Calculated properties

formula & symmetry & theory & remark & highest zone-center phonon [cm-1] \\
\hline
tetragonal SrPd$_{4}$Si$_{2}$ & P4$_{2}$/mnm & PET-OMAD-S (machine-learned potential) & without LO-TO splitting & 316 \\
CrNi4 & I4/m & MACE-MPA-0 (machine-learned potential) & without LO-TO splitting & 247 \\
tetragonal WNi$_{3}$Zn$_{2}$ & P4/mmm & MACE-MPA-0 (machine-learned potential) & without LO-TO splitting & 221 \\
orthorhombic Ba$_{2}$IrPdIn$_{4}$ & Amm2 & PBEsol & without LO-TO splitting & 150 \\
orthorhombic WPd$_{2}$ & Immm & PET-OMat-S (machine-learned potential) & without LO-TO splitting & 217 \\
trigonal RbMoTeO$_{6}$ & P312 & PET-MAD-S 1.6 (machine-learned potential) & without LO-TO splitting & 688 \\
hexagonal V$_{4}$AuSiC$_{2}$ & P$\bar{6}$m2 & PBEsol & without LO-TO splitting & 721 \\
orthorhombic Ti$_{3}$NSe & Cmcm & PBEsol & without LO-TO splitting & 645 \\
tetragonal GdNi$_{4}$As$_{2}$ & P4$_{2}$/mnm & PBEsol & without LO-TO splitting & 282 \\
trigonal AcCuTeO$_{6}$ & P312 & PBEsol & without LO-TO splitting & 681 \\
rhombohedral Ge$_{3}$Si$_{6}$C & R3m & PBEsol & without LO-TO splitting & 720 \\
tetragonal V$_{3}$W$_{5}$ & P4/mmm & MACE-MPA-0 (machine-learned potential) & without LO-TO splitting & 293 \\
tetragonal V$_{7}$Pt & I4/mmm & MACE-MPA-0 (machine-learned potential) & without LO-TO splitting & 272 \\
cubic ZrAgZn$_{2}$ & Fm$\bar{3}$m & PET-OMat-S (machine-learned potential) & without LO-TO splitting & 201 \\
rhombohedral RuCo$_{2}$PtAl$_{4}$ & R$\bar{3}$m & MACE-MPA-0 (machine-learned potential) & without LO-TO splitting & 320 \\
tetragonal AgZn$_{4}$ & I4/m & SevenNet-0 (machine-learned potential) & without LO-TO splitting & 136 \\